SnSb2Te4 (R-3m), sheet, 1 layer / rSCAN / electron affinity χ 4.22 eV
La2ScAlO6 (R-3), (11-20) surface, 8.3 Å film / PBE / electron affinity χ 2.11 eV
ThAgPO, (100)-cut slab, ca. 8 Å thick, in the ordered crystal's own setting, outermost Th sites occupied by Hf / HSE06 / electron affinity χ 3.46 eV
rutile GeO2 (101) (#136), film thickness 4.8 Å / HSE06@PBE / electron affinity χ 4.21 eV
Cu2GaAlO4 (10-10) (#164), film thickness 7.6 Å / r²SCAN / electron affinity χ 3.76 eV
δ-GaSe (#186), 2D slab, layer count 2 / HSE06@PBE / electron affinity χ 3.51 eV; vs experimental value: GaSe (phase not stated): electron affinity = 3.35 eV
Bi2Te3, sulfur at the tellurium position (6-fold site) in a sheet, 1 in every 21 substituted / PBE / electron affinity χ 4.53 eV
InGaSe2 (R3m), sheet, 2 layers / r2SCAN+D3(BJ) (remark: doubtful) / electron affinity χ 4.19 eV
GaAlNP (R3m), (11-20) surface, 6.9 Å film / LDA / electron affinity χ 4.26 eV
TiO2 (001) (#62), film thickness 13.5 Å / PBEsol / electron affinity χ 3.98 eV; vs experimental value: TiO2 (rutile, P42/mnm): electron affinity = 4 eV
In2GaPAs2 (010) (#8), film thickness 6.2 Å / RPBE / electron affinity χ 4.46 eV
VCrBr6, sheet / HSE06 (remark: doubtful: the cells may be in different spin or electronic states, so their differences needn't come from the stated change) / electron affinity χ 6.11 eV
ScZnAlO4 (11-20) (#160), film thickness 6.5 Å / LDA / electron affinity χ 2.95 eV
ilmenite MgSnO3 (0001), film thickness 14.3 Å / BLYP+D3(BJ) / electron affinity χ 3.05 eV
Hf2N2S (11-20) (#194), film thickness 7.1 Å / revPBE / electron affinity χ 3.99 eV
HfO2, (100)-cut slab, ~10 Å thick / r²SCAN / electron affinity χ 2.76 eV
zinc-blende GaN (F-43m), (110) surface, 6.4 Å film / LDA / electron affinity χ 4.63 eV; vs experimental value: GaN (P63mc): electron affinity = 4.1 eV
rock-salt LiCl (Fm-3m), (001) surface, 15.4 Å film / LDA / electron affinity χ 1.56 eV
Mg3P2 (11-20) (#164), film thickness 12.4 Å / PBEsol / electron affinity χ 3.39 eV
Ga3Al2As4Sb (010) (#44), film thickness 8.3 Å / PBE0 / electron affinity χ 3.45 eV
alpha-quartz SiO2 (0001), film thickness 5.5 Å / PBE / electron affinity χ 4.65 eV; vs experimental value: SiO2 (phase not stated): electron affinity = 0.9 eV
ZrSnS4 (P2/m), sheet, 2 layers / PBE / electron affinity χ 6.40 eV
In3PAs2 (11-20) (#156), film thickness 6.4 Å / PBE / electron affinity χ 4.42 eV
ZnGeN2 (11-20) (#160), film thickness 4.8 Å / PBEsol / electron affinity χ 5.05 eV
Al2SbP (R3m), (11-20) surface, 4.1 Å film / r²SCAN / electron affinity χ 3.66 eV
CrOBr, 2D slab / PBEsol / electron affinity χ 4.68 eV
AlBN2 (11-20) (#156), film thickness 7.1 Å / WC / electron affinity χ 2.45 eV
PbS, (001)-cut slab, ~12 Å thick / optB86b-vdW / electron affinity χ 3.23 eV
Ga3PSb2 (100) (#119), film thickness 4.2 Å / r2SCAN+D3(BJ) / electron affinity χ 4.11 eV
PbCdS2 (11-20) (#166), film thickness 8.0 Å / PBE+D3 / electron affinity χ 3.49 eV
Al2AsSb (11-20) (#160), film thickness 8.5 Å / HSE06 / electron affinity χ 3.94 eV
HfZrSn4S12, 2D slab / LAK / electron affinity χ 5.49 eV